First-principles data

With GGA-PBE, we obtain for hexagonal Ag2O (space group P-3m1) (-2% uniaxial strain along [11-20]) an electronic DOS g(E_F) of 0.710 states/eV per atom, an average Fermi velocity of 3.437 10⁵ m/s, an energy difference ΔE with respect to the unstrained lattice of 0.982 meV/atom and a uniaxial tensile stress (negative in compression) of -0.982 GPa.
With revTPSS, we obtain for SnSi2O6 (space group C2) (under biaxial strain of -2.4% in the (001) plane, other dimensions fixed) an orientationally averaged effective hole mass (harmonic average) of 2.908 m0, an energy difference ΔE with respect to the unstrained lattice of 5.207 meV/atom and a mean in-plane stress (negative in compression) of -1.580 GPa.
Calculations on Al2AsSb (space group P3m1) ((0001) in-plane biaxial strain of -3%) with PET-OMat-S (machine-learned potential) yield an energy difference ΔE with respect to the unstrained lattice of 19.97 meV/atom and a mean in-plane stress (negative in compression) of -4.131 GPa.
With PET-OMat-S (machine-learned potential), we obtain for NaLiMn4S8 (space group F-43m) ((110) in-plane biaxial strain of -0.5%) an energy difference ΔE with respect to the unstrained lattice of 0.160 meV/atom and a mean in-plane stress (negative in compression) of -0.246 GPa.